[r2SCAN+rVV10] polar orthorhombic (Pca21) HfO2 with Mg on 3.12% of the cation sites and compensating vacancies on 1.56% of the O sites, (001) film at +1% biaxial strain, one quasi-random Hf31MgO63 cell, uniform polarization reversal with the polar and spacer layers swapping roles: transition-state cell volume normalised by the number of cation sites = 33.85 Å³, computed energy band gap (at the transition state) = 4.02 eV
[r2SCAN+rVV10] layered hexagonal (held flat) GaN with B on 4.17% of the cation sites, clamped to the wurtzite phase's (0001) plane at +2% biaxial strain, one quasi-random Ga46B2N48 cell: volume/cation = 22.13 Å³, c/a lattice parameter ratio = 1.540, in-plane film stress, averaged over the two in-plane directions (tensile > 0) = -5.4 GPa
[r2SCAN+rVV10] polar orthorhombic (Pca21) Hf0.5Zr0.5O2 with Se on 3.12% of the anion sites, σ = 0, single SQS configuration, Hf₁₆Zr₁₆O₆₂Se₂: volume/cation = 34.21 Å³, mean polar displacement of the anions from their fluorite sites = 0.344 angstrom
[r2SCAN+rVV10] zinc blende AlN with Gd on 41.7% of the cation sites, stress-free, one quasi-random Al28Gd20N48 cell: volume/cation = 26.59 Å³
[r2SCAN+rVV10] HfO₂ in space group Pca2₁ (No. 29), (111) growth plane, -3% biaxial strain: volume/cation = 31.93 Å³, mean polar displacement of the anions from their fluorite sites = 0.304 angstrom, in-plane film stress, averaged over the two in-plane directions (tensile > 0) = -14.4 GPa
[r2SCAN+rVV10] Cd-doped orthorhombic Pbcn HfO₂ with 6.25% of cation sites doped and charge-compensating O vacancies on 3.12% of O sites, σ = 0, single SQS configuration, Hf₃₀Cd₂O₆₂: volume/cation = 36.69 Å³
[r2SCAN+rVV10] wurtzite GaN with 8.33% Ca and 8.33% Si on the cation sublattice, (0001) film, +2% biaxial strain, one Ga₄₀Ca₄Si₄N₄₈ SQS: volume/cation = 23.76 Å³, c/a lattice parameter ratio = 1.576, ⟨u⟩ = 0.3822, in-plane film stress, averaged over the two in-plane directions (tensile > 0) = 7.1 GPa
[r2SCAN+rVV10] Al-doped tetragonal (P42/nmc) Hf₀.₅Zr₀.₅O₂ with Al on 6.25% of cation sites and compensating vacancies on 1.56% of O sites, on a (111) polar-phase template at -2% epitaxial strain, in its own energetically favored orientation, one Hf₁₅Zr₁₅Al₂O₆₃ quasirandom configuration (remark: the tetragonal cell is distorted, and is tetragonal only on average): volume/cation = 33.36 Å³, in-plane film stress, averaged over the two in-plane directions (tensile > 0) = 0.5 GPa